DFT results

Formula, Space group, System, Method, Remark, Result
MnSc2S2Se2, No. 1, -, BEEF-vdW, -, atomic volume 28 A^3/atom
In2Al3N5, I-4m2, on the lattice of In2Ga3N5, DFT (LDA), -, theoretical direct band gap 1.061 eV
KTlI2, No. 160, +4.5% axial strain in the [11-20] direction, DFT (r2SCAN), -, atomic volume 45 A^3/atom
K2NaLiSSe, No. 25, -, PET-OMAD-S (machine-learned potential), -, atomic volume 25 A^3/atom
LaZnAuAg, No. 160, -, DFT (LDA), -, ΔEf -0.4 eV/atom
Rb2GeF2Cl4, No. 12, -, r2SCAN+SOC, -, electron effective mass 0.77 m_e
ScZnNiIn, No. 216, -, TPSS, -, electronic density of states near the Fermi level (within about 0.2 eV) 0.493 states/eV per atom; mean magnitude of the group velocity on the Fermi surface 4.490 10⁵ m/s
TlScF6, No. 148, "+3.6% uniaxial deformation along [0001], cell otherwise fixed", DFT-PBEsol, -, E_strain 3.123 meV/atom; uniaxial stress σ (positive in tension) 1.733 GPa
CsYIn2I4Br2, No. 1, +2% axial strain in the [001] direction, r2SCAN0, -, theoretical Eg 3.8 eV
MnCo4Pd, No. 10, -, DFT-PBEsol, -, "longitudinal wave speed cL in a polycrystal 5.750 km/s; speed of sound (shear waves, polycrystal) 3.092 km/s; Debye temperature derived from elastic moduli 454.3 K"
Ga2AlP2As, No. 164, -, hybrid DFT (HSE06), -, "single-crystal elastic constant C33 163.3 GPa; single-crystal elastic constant C44 49.18 GPa; ν (Hill average) 0.293; longitudinal wave speed cL in a polycrystal 5.743 km/s; speed of sound (shear waves, polycrystal) 3.108 km/s; Debye temperature derived from elastic moduli 400.0 K"
EuP2O4I, P4/mmm, -, DFT-PBEsol, -, density 5.702 g/cm^3; avg. NN distance rNN 2.160 Å; cell parameter a 3.525 Å; length of lattice vector c 9.488 Å; average P-site bond length (4 nearest neighbors) 1.903 Å
CuPt-ordered GaAlAs2, R3m, -, HSE12s, -, theoretical Eg 1.8 eV
PbHg2MgTeS3, No. 1, -, DFT-PBEsol, -, electron effective mass 0.36 m_e
Na2BiOF5, No. 107, -, hybrid DFT (HSE06), -, theoretical direct band gap 3.804 eV
Na2AgCl3, Immm, -2% biaxial strain in the (001) plane, DFT-PBEsol, -, atomic volume 21 A^3/atom
Mg2ScPd2, No. 12, +0.8% axial strain in the [001] direction, hybrid DFT (HSE06), -, atomic volume 18 A^3/atom
Y10PN, No. 10, -, DFT (r2SCAN), -, atomic volume 29 A^3/atom
NaNCO, No. 63, -, DFT-PBEsol, -, atomic volume 14 A^3/atom
CdHgTe2, No. 31, -, Stillinger-Weber (force field), -, atomic volume 34 A^3/atom
CsRbHOCl, No. 1, (001) plane strained biaxially by -0.75%, r2SCAN+D3(BJ), -, atomic volume 26 A^3/atom
W2S, No. 129, -, GFN1-xTB (tight binding), doubtful: it relaxed to a cell whose proportions differ from the given one's by over 8%, atomic volume 17 A^3/atom
RbLiTeO4, No. 82, -, r2SCAN+D3(BJ)-ATM, -, theoretical Eg 3.7 eV
Ca2AuAg, P4/mmm, -, HISS+SOC, -, atomic volume 25 A^3/atom